First-principles data

- MnFeS3 (P21/m): PBEsol (remark: without LO-TO splitting) highest Γ-point phonon frequency 384 1/cm
- Mg12S10TeSe (C2): HLE17 (remark: doubtful) hole conductivity effective mass (directional harmonic mean) 1.224 m_0
- YMnVSi2 (I-4m2), point defect Va(V)^{0}, 25-atom cell: r²SCAN (remark: doubtful) density of states N(E) averaged over approximately E_F ± 0.4 eV 0.431 states/eV per atom, spin polarization P close to the Fermi level -14.73 %, net μ_spin per cell 6.754 Bohr magnetons, maximum local spin moment 3.310 Bohr magnetons
- SrRh2SiAs(100) surface (I4mm), 4.1 Å film: r²SCAN+D3(BJ) work function Φ 3.88 eV